Within HSE06, Co_i migration in monoclinic HfO2 (path: the lowest for long-range travel within one plane, charge 0) (remark: a rival form or path lies close; the supercell may bias an open shell's anisotropy; not checked against measurements) is found to have a lowest eigenvalue of the saddle-point elastic dipole tensor relative to the orientation-averaged ground state (positive for lattice expansion) of -0.4 eV, a ΔP_2 (ΔP_1 ≤ ΔP_2 ≤ ΔP_3), principal values of the saddle-point elastic dipole minus the orientation-averaged ground-state dipole, positive = expansive of 15.4 eV and a highest principal value of the activation elastic dipole tensor (saddle point minus orientation-averaged ground state, positive for expansion) of 18.4 eV. Interstitial Na in alpha-quartz SiO2 (P3221) was studied in r2SCAN with HSE06 band edges + a polaron self-interaction correction (remark: a lower state may be missing; the host's gap may be too narrow), where its (+/0) defect level above the top of the valence band equals 6.57 eV and its (+/0) defect level below the bottom of the conduction band equals 1.22 eV. Lithium at the zirconium position (Li_Zr) in monoclinic ZrO2 (P21/c) (total spin moment of 1 μB in the -2 charge state and 0 μB in the -3 charge state) was studied in DD-r2SCAN (remark: one charge is never the lowest (negative U)), where its (2−/3−) defect level above the top of the valence band equals 1.76 eV and its (2−/3−) defect level below the bottom of the conduction band equals 4.25 eV. a single La adatom on the Si-terminated surface of the ThSi2-type LaSi2(101) slab (ideal bulk-truncated surface) was studied in r2SCAN (remark: not checked against measurements; its lowest form is Si vacancy plus Si adatom plus La adatom; a lower form of the defect may exist; another, rearranged cut of this plane is lower; this ideal face wouldn't be stable in equilibrium), where its 300 °C effective formation energy referred to the bulk crystal at stoichiometry equals -0.20 eV. Hydrogen at the oxygen position (H_O) in ZnInGaO4 (R3m) (ordered cell, site: O (nearest neighbors 1 Ga, 3 Zn), charge state: +1, defect conc.: 1e20 cm^-3, carrier scattering excluded, directional avg.) was studied in PBEsol (partly with r2SCAN force constants) + T-matrix and Boltzmann transport (remark: the same calculation in r2SCAN missed its lab check on dopants that give free carriers; the defect's scattering is probably a little low; the real, disordered material conducts heat much less well), where its κ_lat(200 K) equals 31.5 W/m-K, its κ_lat(400 K) equals 14.0 W/m-K and its κ_lat(600 K) equals 9.07 W/m-K. Within LAK on r2SCAN+rVV10 geometries, the 2H polytype of MoSe2 (P63/mmc) with tantalum replacing 12.5% of the molybdenum (2.0×10²¹ dopant atoms per cm³) (layered bulk, periodic dopants (q = 0), undoped r2SCAN+rVV10 cell, w/o SOC) (remark: not checked against measurements) is found to have a free-hole-to-acceptor ratio p/N_A of 1. Within r2SCAN+rVV10, the reaction Si-H* + HfBr4 → Si-HfBr3* + HBr (ligand exchange on a hydrogen-ended surface) on Si(100)-(2×1), with one H on each dimer atom (1.18 nm² cell) is found to have a transition-state interatomic distance of the H–Br bond made in the reaction of 1.49 Å, a transition-state interatomic distance of the Hf–Si bond made in the reaction of 2.74 Å, a TS bond length of the Si–H bond that is cleaved of 2.35 Å, a TS bond length of the Hf–Br bond that is cleaved of 2.94 Å and a lower-bound estimate of the transition structure's imaginary frequency of 357 cm⁻¹. Within transition-state theory on optB88-vdW//r2SCAN+rVV10, the reaction O-H* + MoOCl4 → O-MoOCl3* + HCl at a full inhibitor layer of acetylacetone (enol) (bound by Hacac + OH* → C5H7O2* + H2O; 3.6 per nm²), less one molecule per cell, on a-Al2O3 with a surface OH coverage of 7.2 per nm² (surface cell area 1.11 nm², p = 10 Pa) (remark: not checked against measurements; from a constrained structure, not a true saddle; one patch of a glass that a learned potential made; the slab has a lower form; with estimated vibrations) is found to have an Arrhenius activation energy for reaction from the adsorbed state (400 °C) of 0.21 eV, a log10 k_fwd (k_fwd in s⁻¹, adsorbed reactant) at 400 °C of 10.7, a lg(k_rev/s⁻¹), T = 400 °C of 8.8 and a log10 of the reaction probability per surface collision at 400 °C of -0.3. the gas-phase reaction ZnH(SH) → Zn + H2S was studied in transition-state theory on r2SCAN-D4//PBE0-D3(BJ) (remark: not checked against measurements), where its decadic logarithm of k∞ in s⁻¹ at a temperature of 200 °C equals -14.5, its decadic logarithm of k∞ in s⁻¹ at a temperature of 300 °C equals -9.6 and its decadic logarithm of k∞ in s⁻¹ at a temperature of 400 °C equals -6.1. Within r2SCAN+rVV10//rev-vdW-DF2, SiI3CH3/Cu(111) (remark: the same calculation in rev-vdW-DF2 missed its lab check on binding energies) is found to have a harmonic free energy of adsorption at 10 Pa and 200 °C of 0.16 eV, a harmonic free energy of adsorption at 10 Pa and 300 °C of 0.41 eV and a harmonic free energy of adsorption at 10 Pa and 400 °C of 0.67 eV. Within r2SCAN, ZnO in the B4 (wurtzite) structure ((0001) film with ε_xx = ε_yy = +2% in the film plane, all dipoles reversed together via the layered hexagonal structure) (remark: the same calculation in r2SCAN+rVV10 missed its lab check; real films switch at far lower fields) is found to have an intrinsic switching field from the maximum slope of the energy path, forward of 19.0 MV/cm and a homogeneous-switching coercive field from the path's steepest slope, backward of 19.2 MV/cm. Within harmonic transition-state theory on RPBE//rev-vdW-DF2, the reaction Ru(C2H5)Cp(CO)2* → RuCp(CO)2* + C2H5* on Ru(0001) precovered with 7.5 NH per nm² (1.59 nm² surface supercell) (remark: may be too fast, as any rise to the separated fragments isn't counted) is found to have a log10 of the unblocked reaction probability per gas-surface encounter at 300 °C (no blocking by the layer) of -25.7. The reaction H* + H* → H2(g) (recombinative desorption) at the two atoms of one dimer (Si-H and Si-H) on otherwise clean silicon (001) surface with 2×1 periodicity and a single phosphorus atom immediately below the reaction site (surface cell area 2.36 nm²) was studied in r2SCAN+rVV10, where its E_ZPE(TS) − E_ZPE(initial state) equals -0.11 eV and its change in the reaction energy on including ZPE, with the products fully separated equals -0.17 eV. A Ti atom (bonded to 6 N at 1.89 to 2.28 Å; bonded to the added N; in the electrode's outer plane against the amorphous HfO2) at N on O's site (2.0 Å into the amorphous HfO2 from the electrode's outer plane) in a stack of HfO2/SiO2 (both amorphous) between (001)-oriented TiN electrodes with O added at an areal density of 1.7 nm⁻² was studied in LAK ΔSCF on r2SCAN geometries (remark: atoms' shifts narrowly missed their lab check; one small model of the interface), where its Ti 2p3/2 CEBE (zero at E_F, scale calibrated to one measured line) equals 455.65 eV and its E_B(Ti 2p) − mean E_B(Ti 2p, defect-free electrode interior) equals 0.65 eV. the gas-phase ion-pair formation e⁻ + disilazane → NSi2H6⁺ (rearranged) + H⁻ + e⁻ was studied in r2SCAN-D4//ωB97X-D3(BJ) (remark: not checked against measurements), where its thermodynamic threshold (T = 0 K) equals 9.76 eV. Within PBEsol + a Boltzmann size-effect model, Li2IrIn (F-43m) (averaged over orientations, single crystal with fully diffuse surfaces) (remark: not checked against measurements; its bulk resistivity comes from a calculation that missed its lab check) is found to have a 295 K resistivity of a square nanowire, 5 nm × 5 nm cross-section of 29.2 μΩ-cm, a 295 K resistivity of a square nanowire, 10 nm × 10 nm cross-section of 18.3 μΩ-cm, a 295 K resistivity of a square nanowire, 20 nm × 20 nm cross-section of 12.7 μΩ-cm and a 295 K resistivity of a square nanowire, 50 nm × 50 nm cross-section of 9.37 μΩ-cm.